HSE06 gives O vacancy with added N near the amorphous SiO<sub>2</sub>/amorphous InGaZnO<sub>4</sub> interface (in the amorphous InGaZnO<sub>4</sub>, 0.8 Å away from interface 1) (remark: one site in one model; a metastable level; the glass itself may hold the carrier; includes a wider rearrangement of the stack; this method missed its lab check) a +3/+2 CTL referenced to the VBM of amorphous InGaZnO<sub>4</sub> of 2.51 eV and a +2/+1 CTL referenced to the VBM of amorphous InGaZnO<sub>4</sub> of 2.01 eV.
HSE06 gives Mg on Ga's site near the interface of amorphous Al2O3 on amorphous InGaZnO4 (2.3 Å into the amorphous InGaZnO4 from interface 1) (remark: one site in one model; includes a wider rearrangement of the stack; this method missed its lab check) a +1/-1 CTL referenced to the VBM of amorphous InGaZnO<sub>4</sub> of 1.61 eV.